ordered CdSe$_{0.5}$S$_{0.5}$ [P3m1, No. 156], point defect $\mathrm{In_{Cd}}$, 1b site (1/3, 2/3, 0.48) / HSE06 / (+1/0) level relative to the valence band maximum: 1.71 eV / (+1/0) level's depth below the conduction band minimum: 0.02 eV
BaAl2O(BO3)2 [R32], Be on B's site / r2SCAN with HSE06 band edges (remark: further charges may be stable) / (0/-1) level relative to the valence band maximum: 2.19 eV / (0/-1) level's depth below the conduction band minimum: 4.19 eV
Mn [P4132], (110) surface, ending in half a plane of Mn over Mn / r²SCAN / γ$_{surf}$: 1.84 J m-2
ZnTe [F-43m, No. 216], $\mathrm{Al_{Zn}}$–$\mathrm{Va_{Zn}}$ pair / HSE06 (remark: shallow levels aren't counted) / maximum stable charge: 0 e / lowest charge at which the defect is stable: -1 e
Ga$_3$Sc$_5$ [C2/m, No. 12], (13-2)-oriented surface, Sc-terminated, with ScGa beneath / r²SCAN / tensile surface stress τ averaged over in-plane directions: 0.5 N/m
cubic GaP, $\mathrm{N_{P}}$–$\mathrm{Va_{Ga}}$ pair / HSE06 (remark: N_P–v_Ga(+1) can rearrange into a lower defect; the host may rearrange around N_P–v_Ga(+1); N_P–v_Ga can rearrange into a lower defect; at or just beyond a band edge in HSE06) / (+1/0) level relative to the valence band maximum: -0.07 eV / (+1/0) level's depth below the conduction band minimum: 2.31 eV
ZnAl$_{1.25}$Ga$_{0.75}$O$_4$ [Fd-3m, No. 227], disordered solid solution / HSE06 / calculated VBM–CBM gap: 5.37 eV
InAgTeSe [Cc, No. 9], (010)-oriented surface, InTeSe-terminated, with Ag beneath, from the bulk band edges / HSE06 / E$_{vac}$ − E$_{CBM}$: 4.76 eV